According to MACE-MPA-0 (machine-learned potential), trigonal CoNiAl (space group P3m1) ((10-10) in-plane biaxial strain of -1.5%) has an E(ε) − E(0) of 4.840 meV per atom and a ⟨σ∥⟩ (tension positive) of -4.403 GPa.

At the EAM (force field) level, cubic Fe7Co (space group Im-3m) ((001) in-plane biaxial strain of +1.2%) shows an E(ε) − E(0) of 1.988 meV per atom and a ⟨σ∥⟩ (tension positive) of 2.290 GPa.

According to PBE, monoclinic OsRuAs4 (space group P2/m) (-0.75% axial strain in the [001] direction) has an E(ε) − E(0) of 1.131 meV per atom and a uniaxial stress (tension positive) of -2.698 GPa.

At the rigid-ion Morse (force field) level, rhombohedral ordered Mg0.5Zn0.5O (space group R-3m) (+2% axial strain in the [0001] direction) shows an E(ε) − E(0) of 3.279 meV per atom and a uniaxial stress (tension positive) of 5.711 GPa.

According to LDA, orthorhombic TiMo3S4Se4 (space group Pmm2) ((010) in-plane biaxial strain of +1%) has an E(ε) − E(0) of 2.626 meV per atom and a ⟨σ∥⟩ (tension positive) of 2.336 GPa.

At the PBE level, cubic HfNiGe (space group F-43m) ((001) in-plane biaxial strain of +1%) shows an E(ε) − E(0) of 2.679 meV per atom and a ⟨σ∥⟩ (tension positive) of 2.627 GPa.

At the MACE-MPA-0 (machine-learned potential) level, rhombohedral MgCdSiGeO6 (space group R3) ((0001) in-plane biaxial strain of +0.75%) shows an E(ε) − E(0) of 1.601 meV per atom and a ⟨σ∥⟩ (tension positive) of 3.271 GPa.

At the MACE-MPA-0 (machine-learned potential) level, monoclinic ordered Mg0.375Zn0.625O (space group Pm) (+1% axial strain in the [001] direction) shows an E(ε) − E(0) of 0.414 meV per atom and a uniaxial stress (tension positive) of 1.085 GPa.

According to PET-MAD-S 1.6 (machine-learned potential), monoclinic ordered In0.25Ga0.75P (space group Cm) ((100) in-plane biaxial strain of +1.2%) has an E(ε) − E(0) of 3.074 meV per atom and a ⟨σ∥⟩ (tension positive) of 1.910 GPa.

According to MACE-MPA-0 (machine-learned potential), rhombohedral Bi2RuFeO6 (space group R3) (+1.6% [0001] uniaxial strain, lateral dimensions fixed) has an E(ε) − E(0) of 1.228 meV per atom and a uniaxial stress (tension positive) of 1.827 GPa.

At the MACE-MPA-0 (machine-learned potential) level, tetragonal SmSbTe (space group P4/nmm) ((110) in-plane biaxial strain of +1%) shows an E(ε) − E(0) of 2.447 meV per atom and a ⟨σ∥⟩ (tension positive) of 1.299 GPa.

At the rigid-ion Morse (force field) level, MgZn3O4 (space group P3m1) (+1% biaxial strain in the (0001) plane, other dimensions held) shows an E(ε) − E(0) of 2.352 meV per atom and a ⟨σ∥⟩ (tension positive) of 3.152 GPa.

According to RPBE, 4H-Ge (space group P63/mmc) (+2.4% biaxial strain in the (0001) plane, other dimensions held) has an E(ε) − E(0) of 11.14 meV per atom and a ⟨σ∥⟩ (tension positive) of 3.090 GPa.

According to SevenNet-0 (machine-learned potential), rhombohedral Zn2SnGeO6 (space group R3) (+1% axial strain in the [0001] direction) has an E(ε) − E(0) of 0.542 meV per atom and a uniaxial stress (tension positive) of 1.560 GPa.

According to PET-OMAD-S (machine-learned potential), Li4NCl (space group R-3m) (-2% biaxial strain in the (0001) plane) has an E(ε) − E(0) of 3.598 meV per atom and a ⟨σ∥⟩ (tension positive) of -2.418 GPa.

At the r2SCAN level, monoclinic TaNbO5 (space group Cm) ((001) in-plane biaxial strain of -2.25%) (remark: doubtful) shows an E(ε) − E(0) of 9.570 meV per atom.